{"formula": "Cu3Au-type VPt3", "case": "biaxial ε∥ = +3%, (001) plane", "xc": "LDA (VWN)", "remark": "doubtful", "mean Fermi velocity [10⁵ m/s]": 2.395}
{"formula": "B2 yttrium monoantimonide", "xc": "LAK", "remark": "doubtful", "mean Fermi velocity [10⁵ m/s]": 3.538}
{"formula": "La2ZnSi", "sg": "P4/mmm", "xc": "TM", "mean Fermi velocity [10⁵ m/s]": 3.333}
{"formula": "NiPd2Fe", "sg": "P4/mmm", "xc": "DFT (LDA)", "remark": "doubtful", "mean Fermi velocity [10⁵ m/s]": 2.680}
{"formula": "Ag2CuSn", "sg": "P3m1", "xc": "LDA+SOC", "remark": "doubtful", "mean Fermi velocity [10⁵ m/s]": 9.196}
{"formula": "MgIn", "sg": "C2/m", "xc": "vdW-DF-cx", "remark": "doubtful", "mean Fermi velocity [10⁵ m/s]": 11.19}
{"formula": "rock-salt thorium monosulphide", "xc": "DFT-PBEsol", "remark": "doubtful", "mean Fermi velocity [10⁵ m/s]": 5.383}
{"formula": "Ti3Sn", "sg": "Pm-3m", "case": "biaxial ε∥ = -1.2%, (110) plane", "xc": "rev-vdW-DF2", "remark": "doubtful", "mean Fermi velocity [10⁵ m/s]": 1.884}
{"formula": "L12 Ni3Pt", "xc": "DFT (LDA)", "remark": "doubtful", "mean Fermi velocity [10⁵ m/s]": 2.297}
{"formula": "L12 Pt3Ag", "sg": "Pm-3m", "xc": "DFT-PBEsol", "mean Fermi velocity [10⁵ m/s]": 4.323}
{"formula": "Ru2CuAl", "sg": "P4/mmm", "xc": "DFT-r2SCAN", "remark": "doubtful", "mean Fermi velocity [10⁵ m/s]": 3.983}
{"formula": "CsCl-type lead monoselenide", "case": "at a pressure of 4 GPa", "xc": "DFT (LDA)", "mean Fermi velocity [10⁵ m/s]": 6.340}
{"formula": "CeGa", "sg": "Cmcm", "case": "biaxial ε∥ = -2%, (001) plane", "xc": "DFT-PBEsol", "mean Fermi velocity [10⁵ m/s]": 0.732, "spin polarisation near the Fermi level [%]": 71.22, "largest spin moment on one atom [μB]": 0.574, "energy relative to the unstrained cell [meV/atom]": 7.043, "mean in-plane stress, positive in tension [GPa]": -2.481}
{"formula": "Pt2CuGa", "sg": "P4/mmm", "xc": "mBEEF", "remark": "doubtful", "mean Fermi velocity [10⁵ m/s]": 5.464}
{"formula": "In2AsP", "sg": "P4/mmm", "case": "+1.5% shear strain between [001] and [110]", "xc": "DFT-HSE06", "remark": "doubtful", "mean Fermi velocity [10⁵ m/s]": 7.828}
{"formula": "L10 AuCu", "sg": "P4/mmm", "case": "+1.6% [110] uniaxial strain, lateral dimensions fixed", "xc": "DFT-r2SCAN", "remark": "doubtful", "mean Fermi velocity [10⁵ m/s]": 9.955}
{"formula": "ScRhNiSn", "sg": "I-4m2", "case": "in the ScRhPtSn lattice", "xc": "BEEF-vdW", "mean Fermi velocity [10⁵ m/s]": 1.989, "largest spin moment on one atom [μB]": 0.000}
{"formula": "Ca2Rh", "sg": "I4/mmm", "xc": "HISS", "remark": "doubtful", "mean Fermi velocity [10⁵ m/s]": 8.811}
{"formula": "Nb3Al", "sg": "P4/mmm", "xc": "DFT-PBEsol", "remark": "doubtful", "mean Fermi velocity [10⁵ m/s]": 3.565}
{"formula": "CuScSeTe", "sg": "R3m", "case": "in the CuGaSeTe lattice", "xc": "DFT-PBEsol", "remark": "doubtful", "mean Fermi velocity [10⁵ m/s]": 1.813}
{"formula": "MgSc2Fe", "sg": "P4/mmm", "case": "(001)-plane biaxial strain: +2%, cell clamped out of plane", "xc": "AM05", "remark": "doubtful", "mean Fermi velocity [10⁵ m/s]": 3.120}
{"formula": "RuIr3", "sg": "Pm-3m", "xc": "WC", "remark": "doubtful", "mean Fermi velocity [10⁵ m/s]": 6.628}
{"formula": "BaZrN2", "sg": "R-3m", "case": "(10-10)-plane biaxial strain: +1.6%, cell clamped out of plane", "xc": "DFT-PBEsol", "mean Fermi velocity [10⁵ m/s]": 2.995, "energy relative to the unstrained cell [meV/atom]": 8.471, "mean in-plane stress, positive in tension [GPa]": 5.682}
{"formula": "PdIn", "sg": "Pm-3m", "case": "biaxial ε∥ = +3%, (111) plane", "xc": "WC", "remark": "doubtful", "mean Fermi velocity [10⁵ m/s]": 9.443}